DFT results

Crystal  Functional  Remark  Electron barrier [eV]  Hole barrier [eV]
film of YPt$_{2}$(100) (Fd$\bar{3}$m) on SiO$_{2}$(001) (P4$_{1}$2$_{1}$2)  r2SCAN+rVV10 with HSE06 band edges  this method failed a lab check: a barrier's change between two metals on one substrate  2.31  5.24